Compound, System, Functional, Remark, "O 1s BE (vs. E_vac of the adsorbate-free surface, one-point calibration to experiment) [eV]", O 1s binding energy shift relative to the substrate peak [eV], "O 1s XPS shift due to initial-state effects, measured from the substrate's own peak [eV]", Relaxation contribution to the O 1s chemical shift with respect to the substrate peak [eV]
"hydroxylated monoclinic HfO2(-111), with 2.3 terminal OH and 2.3 bridging OH per nm²", "O atom (in C8H21HfN2O; bonded to H and Hf, and to Hf of the surface; donating an H bond to O) of the adsorbed product of the step O-Hf(NEt2)3* + H2O → O-Hf(NEt2)2(OH)* + HNEt2 (earlier: Hf(NEt2)4 binds at O-H and loses NEt2 as HNEt2), coverage 0.76 per nm²", r²SCAN ΔSCF on r²SCAN+rVV10 geometries, "its lab check passed, but had no case like this; the product may have lower forms", 536.70, 1.50, 0.52, 0.98